According to DD-PBE0, substitutional N at the O site in amorphous InGaZnO4 (O site coordinated by one Ga (1.85 Å), one Zn (2.05 Å) and two In (2.16, 2.55 Å) in the pristine host) (remark: a learned potential made the glass; not checked against measurements, and a related check on crystals missed; one site in one model) has a reaction energy of filling the O vacancy (negative if favourable) (from ½N2, charge 0 when empty and -1 when filled, Fermi level at the conduction band minimum) of -0.43 eV and a reaction energy of filling the O vacancy (negative if favourable) (from ½N2, charge +2 when empty and -1 when filled, Fermi level at the conduction band minimum) of -1.22 eV.
According to DD-PBE0, one Cl atom replacing one O atom in amorphous In-Ga-Zn oxide (In:Ga:Zn atomic ratio 1:3:2) (O site originally coordinated by Ga (1.85 Å) and two In (2.09 and 2.09 Å)) (remark: a learned potential made the glass; not checked against measurements; one site in one model) has a reaction energy of filling the O vacancy (negative if favourable) (from ½Cl2, charge 0 when empty and +1 when filled, Fermi level at the conduction band minimum) of -0.43 eV and a reaction energy of filling the O vacancy (negative if favourable) (from ½Cl2, charge +2 when empty and +1 when filled, Fermi level at the conduction band minimum) of -1.55 eV.
According to r2SCAN, the Cl-for-O substitution in amorphous In-Ga oxide with 3 In to every 1 Ga (on a host O site, original nearest neighbours Ga (1.84 Å), Ga (1.88 Å) and In (2.18 Å)) (remark: a learned potential made the glass; not checked against measurements; one site in one model) has a reaction energy of filling the O vacancy (negative if favourable) (from ½Cl2, charge 0 when empty and +1 when filled, Fermi level at the conduction band minimum) of -2.09 eV and a reaction energy of filling the O vacancy (negative if favourable) (from ½Cl2, charge +2 when empty and +1 when filled, Fermi level at the conduction band minimum) of -1.68 eV.
At the r2SCAN level, the F-for-O substitution in amorphous In-Zn oxide with 2 In to every 1 Zn (on a fourfold-coordinated O site with In (2.11, 2.14, 2.16 Å) and Zn (2.39 Å) neighbors in the pristine host) (remark: a learned potential made the glass; not checked against measurements; one site in one model) shows a reaction energy of filling the O vacancy (negative if favourable) (from ½F2, charge 0 when empty and +1 when filled, Fermi level at the conduction band minimum) of -5.78 eV and a reaction energy of filling the O vacancy (negative if favourable) (from ½F2, charge +2 when empty and +1 when filled, Fermi level at the conduction band minimum) of -3.56 eV.
At the HSE06 level, the N-for-O substitution in amorphous In-Zn oxide with 1 In to every 1 Zn (on a host O site, original nearest neighbours Zn (1.87 Å), Zn (1.95 Å) and In (2.03 Å)) (remark: a learned potential made the glass; not checked against measurements, and a related check on crystals missed; one site in one model) shows a reaction energy of filling the O vacancy (negative if favourable) (from ½N2, charge 0 when empty and -1 when filled, Fermi level at the conduction band minimum) of 1.62 eV and a reaction energy of filling the O vacancy (negative if favourable) (from ½N2, charge +2 when empty and -1 when filled, Fermi level at the conduction band minimum) of 1.44 eV.
At the HSE06 level, one Cl atom replacing one O atom in amorphous In-Ga-Zn oxide (In:Ga:Zn atomic ratio 2:3:1) (averaged across sites) (remark: a learned potential made the glass; not checked against measurements; the sites that gave a value needn't be typical) shows a reaction energy of filling the O vacancy (negative if favourable) (from ½Cl2, charge 0 when empty and +1 when filled, Fermi level at the conduction band minimum) of -1.27 eV and a reaction energy of filling the O vacancy (negative if favourable) (from ½Cl2, charge +2 when empty and +1 when filled, Fermi level at the conduction band minimum) of -1.79 eV.
At the DD-PBE0 level, F on O's site in amorphous In-Ga oxide (In:Ga = 1:2) (at an O site originally bonded to Ga at 1.81 Å, Ga at 1.86 Å, In at 2.06 Å) (remark: a learned potential made the glass; not checked against measurements; one site in one model) shows a reaction energy of filling the O vacancy (negative if favourable) (from ½F2, charge 0 when empty and +1 when filled, Fermi level at the conduction band minimum) of -3.31 eV and a reaction energy of filling the O vacancy (negative if favourable) (from ½F2, charge +2 when empty and +1 when filled, Fermi level at the conduction band minimum) of -5.25 eV.